DFT results

krutaite (CuSe₂); DFT (r2SCAN); shear elastic modulus: 29 GPa; Young modulus: 77 GPa